Computed values

Compound  Space group  Method  Result
Y4CuTeSe2  P2/m  r2SCAN+rVV10  average QTAIM charge of Y 1.67 e; average QTAIM charge of Cu -1.98 e; average QTAIM charge of Te -1.55 e; average QTAIM charge of Se -1.57 e
La12Co6In  No. 204  DFT-r2SCAN  average QTAIM charge of La 0.86 e; average QTAIM charge of Co -1.33 e; average QTAIM charge of In -1.75 e
K2PrCl5  No. 62  r2SCAN+rVV10  average QTAIM charge of K 0.86 e; average QTAIM charge of Pr 2.16 e; average QTAIM charge of Cl -0.78 e
CaLa2Ga6  No. 191  DFT-r2SCAN  average QTAIM charge of Ca 1.41 e; average QTAIM charge of La 1.47 e; average QTAIM charge of Ga -0.72 e
Sr2BiInTe5  No. 36  r2SCAN+rVV10  average QTAIM charge of Sr 1.51 e; average QTAIM charge of Bi 0.83 e; average QTAIM charge of In 0.77 e; average QTAIM charge of Te -0.92 e
Cu2AuIn  No. 59  DFT-r2SCAN  average QTAIM charge of Cu 0.08 e; average QTAIM charge of Au -0.76 e; average QTAIM charge of In 0.59 e
BaZn3  No. 59  DFT-r2SCAN  average QTAIM charge of Ba 1.14 e; average QTAIM charge of Zn -0.38 e
CoCu2Al8  No. 12  DFT-r2SCAN  average QTAIM charge of Co -4.28 e; average QTAIM charge of Cu -2.15 e; average QTAIM charge of Al 1.07 e
La4Co2Sn  Cc  DFT-r2SCAN  average QTAIM charge of La 1.02 e; average QTAIM charge of Co -1.35 e; average QTAIM charge of Sn -1.39 e
La2Mg4IrPd  No. 38  DFT-r2SCAN  average QTAIM charge of La 1.19 e; average QTAIM charge of Mg 1.02 e; average QTAIM charge of Ir -3.55 e; average QTAIM charge of Pd -2.89 e
Ti3WCo2  No. 123  DFT-r2SCAN  average QTAIM charge of Ti 1.26 e; average QTAIM charge of W -1.28 e; average QTAIM charge of Co -1.25 e
Mn3O5  No. 2  r2SCAN+U  average QTAIM charge of Mn 1.89 e; average QTAIM charge of O -1.14 e